Calculated properties

## anatase TiO<sub>2</sub>(101), bare, band of the Mo-O stretch of O bonded to Mo (one mode per cell) at the reacting site after the step MoO2Cl2 → MoO2Cl* + Cl*, 1.2 nm² cell
rev-vdW-DF2 results
remark: not checked against measurements; the product may have lower forms
I<sub>IR</sub> per cell (E ⊥ surface): 47 km/mol

## hydroxylated MgO(111) at a bridging-OH coverage of 13.1 per nm², band of the Hf-O stretch of O bonded to Hf and three Mg (mixed with the Mg-O stretch of O bonded to Hf and three Mg; skeletal bend at Mg bonded to six O; one mode per cell) at the reacting site after the step O-H* + HfCl4 → O-HfCl3* + HCl, 0.9 nm² cell
rev-vdW-DF2 results
remark: not checked against measurements; the product may have lower forms
I<sub>IR</sub> per cell (E ⊥ surface): 43 km/mol

## β-Si<sub>3</sub>N<sub>4</sub>(0001) covered with NH<sub>2</sub> (6.0 nm⁻²) and NH (6.0 nm⁻²), band of the rock of CH2 bonded to C and N (mixed with the rock of CH3 bonded to C; rock of CH3 bonded to N; the higher in wavenumber of 2 such; one mode per cell) at the reacting site before the step N-Hf(NH2)(NEtMe)2* + NH3 → N-Hf(NH2)2(NEtMe)* + HNEtMe (earlier: Hf(NEtMe)4 binds at N-H and loses NEtMe as HNEtMe, then NH3 replaces the grafted group's NEtMe with NH2, releasing HNEtMe), 1.5 nm² cell
rev-vdW-DF2 results
remark: not checked against measurements
I<sub>IR</sub> per cell (E ⊥ surface): 0.7 km/mol

## H-passivated Si(100)-2×1 surface made up of H–Si–Si–H dimers, band of the Si-H stretch of SiH bonded to three Si (4 modes per cell) at the reacting site before the step Si-H* + Hf(OMe)4 → Si-Hf(OMe)3* + MeOH, 1.2 nm² cell
rev-vdW-DF2 results
remark: not checked against measurements
I<sub>IR</sub> per cell (E ⊥ surface): 69 km/mol

## bare Mo(110), band of the symmetric Mo-O stretch of O bonded to C and two Mo (mixed with the skeletal bend at O bonded to C and two Mo; one mode per cell) at the reacting site after the step OMe* → H2C=O* + H* (earlier: OMe is adsorbed alone), 1.1 nm² cell
r²SCAN+rVV10 results
remark: not checked against measurements; the product may have lower forms
I<sub>IR</sub> per cell (E ⊥ surface): 4.2 km/mol

## α-cristobalite SiO2(101) with 4.9 single silanols per nm², band of the O-H stretch of OH bonded to Si (one mode per cell) at the reacting site after the step O-H* + RuCpEt(CO)2 → O-Ru(C5H5)(CO)2* + C2H6, 1.6 nm² cell
GGA-PBEsol results
remark: not checked against measurements; the product may have lower forms
I<sub>IR</sub> per cell (E ⊥ surface): 4.3 km/mol

## bare Ir(111) surface, band of the bend of SiH bonded to three Ir (the lower in wavenumber of 2 such; one mode per cell) at the reacting site after the step SiH2Cl* → SiH2* + Cl* (earlier: SiH2Cl2 dissociates at its bond to Cl), 1.0 nm² cell
r²SCAN+rVV10 results
remark: not checked against measurements; one H had left the Si atom beforehand, which the equation doesn't show; the product may have lower forms
I<sub>IR</sub> per cell (E ⊥ surface): 0.0 km/mol

## hexagonal La<sub>2</sub>O<sub>3</sub>(0001) hydroxylated to 10.0 OH groups per nm², band of the Hf-O stretch of O bonded to Hf and three La (mixed with the skeletal bend at La bonded to eight O; one mode per cell) at the reacting site after the step O-HfCl3* + H2O → O-HfCl2(OH)* + HCl (earlier: HfCl4 binds at O-H and loses Cl as HCl), 1.2 nm² cell
GGA-PBEsol results
remark: not checked against measurements; one of several forms of this termination; the product may have lower forms
I<sub>IR</sub> per cell (E ⊥ surface): 4.1 km/mol

## bare Ru(0001) surface, band of the Si-H stretch of SiH bonded to three Ru (one mode per cell) at the reacting site after the step SiH3(NiPr2) → SiH3* + NiPr2*, 1.0 nm² cell
GGA-PBEsol results
remark: not checked against measurements; the product may have lower forms
I<sub>IR</sub> per cell (E ⊥ surface): 20 km/mol

## bare Au(111), band of the rock of CH3 bonded to Si (the highest in wavenumber of 3 such; 3 modes per cell) at the reacting site after the step SiMe3(NMe2) → SiMe3* + NMe2*, 1.2 nm² cell
GGA-PBEsol results
remark: not checked against measurements; the real surface's full reconstruction is left out; the product may have lower forms
I<sub>IR</sub> per cell (E ⊥ surface): 72 km/mol

## bare Cu(111), band of the antisymmetric Mo-O stretch of O bonded to Cu and Mo (one mode per cell) at the reacting site after the step MoO2Cl2 → MoO2Cl* + Cl*, 0.9 nm² cell
r²SCAN+rVV10 results
remark: not checked against measurements; the product may have lower forms
I<sub>IR</sub> per cell (E ⊥ surface): 0.1 km/mol

## hydroxyl-covered (0001) face of alpha-Al<sub>2</sub>O<sub>3</sub> with 15.3 bridged OH groups/nm², band of the bend of OH bonded to two Al (the 3rd highest in wavenumber of 3 such; 2 modes per cell) at the reacting site after the step O-H* + SiPh(OMe)3 → O-SiPh(OMe)2* + MeOH, 1.4 nm² cell
GGA-PBEsol results
remark: not checked against measurements; the product may have lower forms; rough, from few k-points
per-cell infrared absorption intensity summed over x and y in the surface plane: 210 km/mol

## bare Al(111), band of the antisymmetric C-H stretch of CH3 bonded to Al (2 modes per cell) at the reacting site after the step SiMe3* → SiMe2* + Me* (earlier: SiMe3(NMe2) dissociates at its bond to NMe2), 1.1 nm² cell
rev-vdW-DF2 results
remark: not checked against measurements; the product may have lower forms
I<sub>IR</sub> per cell (E ⊥ surface): 0.0 km/mol

## amorphous InGaZnO4 with 6.9 OH per nm², band of the Si-C stretch of CH3 bonded to Si (mixed with the rock of CH3 bonded to Si; 2 modes per cell) at the reacting site after the step O-H* + O-SiMe2(NMe2)* → (O)2SiMe2* + HNMe2 (earlier: SiMe2(NMe2)2 binds at O-H and loses NMe2 as HNMe2), 1.2 nm² cell
GGA-PBEsol results
remark: not checked against measurements; one small patch, and a learned potential made the glass; the product may have lower forms; rough, from few k-points
per-cell infrared absorption intensity summed over x and y in the surface plane: 11 km/mol

## bare Rh(111) surface, band of the bend of CH bonded to two C and Rh (mixed with the bend of CH bonded to two C and Ru; the 6th highest in wavenumber of 6 such; 4 modes per cell) at the reacting site after the step RuCp2 → Ru(C5H5)* + C5H5*, 1.0 nm² cell
GGA-PBEsol results
remark: not checked against measurements; the product may have lower forms
I<sub>IR</sub> per cell (E ⊥ surface): 33 km/mol

## hydroxylated monoclinic HfO<sub>2</sub>(-111) with terminal and bridging OH densities of 2.3 and 2.3 nm⁻² respectively, band of the scissor of CH2 bonded to C and Zn (one mode per cell) at the reacting site after the step O-H* + ZnEt2 → O-ZnEt* + C2H6, 1.3 nm² cell
GGA-PBEsol results
remark: not checked against measurements; the product may have lower forms
I<sub>IR</sub> per cell (E ⊥ surface): 1.9 km/mol